Computed values

We ran G0W0@r2SCAN, before the exciton on Ca2CeO4 (Pbam) and found that its computed fundamental gap from G0W0 without electron–hole interaction is 5.21 eV.
When MgZnTi2O6 (R3) is calculated with G0W0@r2SCAN, before the exciton, the computed fundamental gap from G0W0 without electron–hole interaction is 5.42 eV.
When BaBi2O6 (P-31m) is calculated with G0W0@r2SCAN, before the exciton, the computed fundamental gap from G0W0 without electron–hole interaction is 3.34 eV.
We ran G0W0@r2SCAN, before the exciton on Ba2MgO3 (C2/c) and found that its computed fundamental gap from G0W0 without electron–hole interaction is 5.77 eV.
When Al4SiC4 (P63mc) is calculated with G0W0@r2SCAN, before the exciton, the computed fundamental gap from G0W0 without electron–hole interaction is 2.20 eV.
We ran G0W0@r2SCAN, before the exciton on NbSbO4 (P-1) and found that its computed fundamental gap from G0W0 without electron–hole interaction is 4.00 eV.
When BaLa2ZnO5 (I4/mcm) is calculated with G0W0@r2SCAN, before the exciton, the computed fundamental gap from G0W0 without electron–hole interaction is 5.36 eV.
When BaSi6ON8 (Imm2) is calculated with G0W0@r2SCAN, before the exciton, the computed fundamental gap from G0W0 without electron–hole interaction is 6.43 eV.
When MgZrO3 (R3c) is calculated with G0W0@r2SCAN, before the exciton, the computed fundamental gap from G0W0 without electron–hole interaction is 7.22 eV.
When CdCN2 (R-3m) is calculated with G0W0@r2SCAN, before the exciton, the computed fundamental gap from G0W0 without electron–hole interaction is 4.14 eV.
When CsSmSiS4 (P2_12_12_1) is calculated with G0W0@r2SCAN, before the exciton (remark: 4f levels left out), the computed fundamental gap from G0W0 without electron–hole interaction is 4.76 eV.
We ran G0W0@r2SCAN, before the exciton on ilmenite-type ZnSnO3 (R-3) and found that its computed fundamental gap from G0W0 without electron–hole interaction is 3.74 eV.
When BaInAlTe4 (I222) is calculated with G0W0@r2SCAN, before the exciton, the computed fundamental gap from G0W0 without electron–hole interaction is 2.34 eV.
When ilmenite-type MgSnO3 (R-3) is calculated with G0W0@r2SCAN, before the exciton, the computed fundamental gap from G0W0 without electron–hole interaction is 5.38 eV.
When La2ZnO4 (Pnma) is calculated with G0W0@r2SCAN, before the exciton, the computed fundamental gap from G0W0 without electron–hole interaction is 4.79 eV.
We ran G0W0@r2SCAN, before the exciton on Ca2Sn3O8 (C2/m) and found that its computed fundamental gap from G0W0 without electron–hole interaction is 4.97 eV.